Compound; Symmetry; System; Theory; Result
rhombohedral Al4 Co1 Cu1 Ti2; R-3m; neutral copper-on-titanium antisite defect (Cu_Ti), 32-site supercell; DFT (r2SCAN); density of states within about 0.4 eV of the Fermi energy 0.625 states/eV per atom
orthorhombic Ba4 Pd1 Zn3; Pmm2; neutral zinc monovacancy (V_Zn) (site 2 of 3), 32-site supercell; DFT (r2SCAN); density of states within about 0.4 eV of the Fermi energy 0.860 states/eV per atom
tetragonal Ir1 Rh9 Ti2; P4/mmm; neutral rhodium-on-iridium antisite defect (Rh_Ir), 48-site supercell; DFT (PBEsol); density of states within about 0.4 eV of the Fermi energy 0.914 states/eV per atom
hexagonal Hf2 Zr7; P-62m; niobium at the zirconium position (Nb_Zr) (11-fold site), 1 of 21 replaced; HISS; density of states within about 0.4 eV of the Fermi energy 0.768 states/eV per atom
Sc3Ir3Ge2Si; P31m; neutral Sc-on-Ir antisite, 27-atom cell; rMS-RPBEl; density of states within about 0.4 eV of the Fermi energy 0.299 states/eV per atom
Hf2TaS4Se2; P-3m1; Te substituting for S (site 1 of 2), 25% Te; DFT-LDA; density of states within about 0.4 eV of the Fermi energy 0.353 states/eV per atom
orthorhombic Fe2 Ni5 Pt1; Pbam; -; DFT (r2SCAN); "density of states within about 0.4 eV of the Fermi energy 0.655 states/eV per atom; near-E_F spin polarization -57.63 %; maximum site-projected spin moment 3.225 μB"
orthorhombic Ag1 Ir3 La2 Sb4; C222; arsenic at the antimony position (As_Sb) (site 3 of 3), 1 of 12 replaced; r2SCAN+SOC; density of states within about 0.4 eV of the Fermi energy 0.455 states/eV per atom
monoclinic Co2 Fe5 Ni5; C2/m; -; DFT (PBEsol); "density of states within about 0.4 eV of the Fermi energy 0.980 states/eV per atom; near-E_F spin polarization -43.53 %; maximum site-projected spin moment 2.664 μB"
hexagonal C7 Nb2 W5; P-6m2; -; HSE12s; density of states within about 0.4 eV of the Fermi energy 0.273 states/eV per atom
tetragonal Al1 Ta2 W1; P4/mmm; -; vdW-DF3-opt1; density of states within about 0.4 eV of the Fermi energy 0.605 states/eV per atom
tetragonal Ge2 Ni3 Pt1; P4mm; -; DFT-LDA; density of states within about 0.4 eV of the Fermi energy 0.290 states/eV per atom